Our DFT code (r2SCAN) gives WS2:Nb ([Nb] = 10^20.3 cm⁻³, growth temperature 1100 °C, anion share 0) a log₁₀ of the hole density in cm⁻³ of 20.30 and a supersaturation Δμ of -0.0441 eV.

r2SCAN+rVV10 predicts that PbZr3Si4O16 (P-4m2, no. 115) has a mean atomic volume of 11 Å³/atom.

r²SCAN gives the (11-20) surface of SrPd5 (P6/mmm) a vacuum work function of 4.0 eV.

r2SCAN+rVV10 gives Na3TaBr2F6 (P-1, no. 2) a net magnetization of 0.0 μ_B/atom.

GGA-PBE predicts that Au on Pd(100) at +2% strain, at 330 K and 0.03 ML/s has a terrace diffusion barrier of 0.633 eV and a downward interlayer diffusion barrier of 0.529 eV.

r²SCAN predicts that TiMnIrSi (F-43m, no. 216) has a mean atomic volume of 13 Å³/atom.

HSE predicts that potassium tetrabromozincate (P21/m, no. 11) has a calculated direct gap E_g^dir of 4.88 eV.

PET-MAD, on a structure that it relaxed and DFT didn't predicts that the (112) surface of ThCu2Sn2 (P4/nmm, no. 129) has an adsorption energy of atomic carbon with the structure optimized and evaluated by a machine-learning potential of 2.51 eV.

r²SCAN gives LaPdGe (Pmmn, no. 59) a ρ_calc of 8.02 g/cc, a cohesion energy of 4.98 eV/atom and an electronic density of states at the Fermi level N(E_F) of 0.509 per eV per atom.

r2SCAN+rVV10 predicts that CsPd3Bi2 (P6/mmm, no. 191) has a net magnetization of 0.0 μ_B/atom.

GGA-PBE predicts that the Si–CH2–Si dimer capped with H2N on the left and F on the right and strained by +0.5% has a destabilisation due to strain and steric congestion of 0.25 eV per dimer.

effective-mass theory with HSE06 parameters and dopant level, in ionisation statistics gives Si with 3×10¹⁴ cm⁻³ As at −0.4% strain a carrier freeze-out temperature of 53.6 K.

r2SCAN, averaged at 300 K predicts that vacancy-ordered double perovskite Cs2SnBr6 (Fm-3m) has a mean hole effective mass m_h* of 1.73 m0.

r²SCAN gives the (10-12) surface of LaAgPb (P63mc) a molecular CH4 adsorption energy (DFT, r2SCAN) of -0.23 eV.

r2SCAN+rVV10 gives uranyl molybdate (P-1, no. 2) a ρ_calc of 6.20 g/cc.

r²SCAN gives the (311) surface of MgPtAu (Cmmm) a vacuum work function of 4.6 eV.

r2SCAN+rVV10 predicts that alpha-Al2O3 (R-3c) has a heat of formation of -3.4 eV/atom. Experiment gives it a formation enthalpy of -1675.7 kJ/mol (corundum, single crystal, 298.15 K, combustion calorimetry).

GGA-PBE predicts that a surface with H-Si-O-Si-OCH3 dimer units has a destabilisation due to strain and steric congestion of 0.01 eV per dimer and an ionization energy of 4.10 eV.

GGA-PBE gives Rb2Pt2Sn (Immm, no. 71) a ρ_calc of 7.59 g/cc, a decomposition energy (negative if stable) of 22 meV per atom, a cohesion energy of 3.40 eV/atom and an electronic density of states at the Fermi level N(E_F) of 0.53 per eV per atom.

HSE predicts that LiBiO2 (Ibam, no. 72) has a calculated direct gap E_g^dir of 3.20 eV.

r2SCAN+rVV10 gives RbTa2AsS2 (P63/mmc, no. 194) a ρ_calc of 8.31 g/cc, a cohesion energy of 5.53 eV/atom and an electronic density of states at the Fermi level N(E_F) of 0.13 per eV per atom.

r2SCAN+rVV10 predicts that gallium monoiodide (Fm-3m, no. 225) has a net magnetization of 0.0 μ_B/atom.

Our DFT code (r2SCAN) predicts that BAs:Si ([Si] = 10^18 cm⁻³, growth temperature 900 °C, anion share 0.7) has a log₁₀ of the hole density in cm⁻³ of 17.86, an acceptor energy level of 0.0453 eV and a supersaturation Δμ of -0.464 eV.

HSE gives CsCe2N3 (P-3m1) a calculated energy gap of 2.2 eV.

r²SCAN gives the (0001) surface of LiRh (P-6m2, no. 187) a vacuum work function of 2.4 eV.

r²SCAN predicts that Ag3Cd2 (P-3m1, no. 164) has a ρ_calc of 9.75 g/cc, a cohesion energy of 2.16 eV/atom and an electronic density of states at the Fermi level N(E_F) of 0.307 per eV per atom.

Our DFT code (PBEsol) gives SiO2: α-quartz with 1 C, 1 Na and 1 O added, in charge state +1, structure 3c97b1 an energy referenced to the starting point of 0.26 eV.

GGA-PBE predicts that BaTh3Si4 (Pmmn, no. 59) has a heat of formation of -0.6 eV/atom.

VASP (HSE06 on PBE+U geometries) gives Ga20In16N36 (10 nm thick) with Ba-O defects a trap energy E_T − E_V of 0.6584 eV, a barrier to non-radiative electron capture of 0.251 eV, a log₁₀ of the Shockley-Read-Hall (SRH) carrier lifetime of -7.47 s and a log₁₀ η_int at 10 A/cm² of 0.453 %.

GGA-PBEsol predicts that Br on the Si face of 3C-SiC(111) at −2.4% strain has a grafting energy (ΔE_graft) of 0.372 eV per site.

r2SCAN+rVV10 predicts that Pb2OS (C2/c, no. 15) has a net magnetization of 0.0 μ_B/atom.

HSE predicts that PbSeO3 (P21/m) has a calculated direct gap E_g^dir of 4.02 eV. As measured, PbSeO3 (P21/m) has a band gap of 3.17 eV.